First-principles data

Q: What does r2SCAN+rVV10 give for the reaction nPrCOOH → C4H7O2* + H* (by O-H scission; nPrCOOH = butanoic acid) on bare (0001) face of ruthenium (1.01 nm² periodic slab model)?
A: The Bader partial charge on the reacting Ru atom in the transition-state structure is 0.05 e, the Bader partial charge on the reacting O atom in the transition-state structure is -1.15 e and the Bader partial charge on the reacting H atom in the transition-state structure is 0.20 e.